Simulation summary

Crystal	Space group	Method	Remark	V/N [Å^3/atom]
tetragonal YLuZnIn intermetallic	I4/mmm	SevenNet-l3i5 (machine-learned potential)	doubtful: it relaxed to a cell whose proportions differ from the given one's by over 8%	24.2
InNiF6	R-3	r²SCAN	-	12.8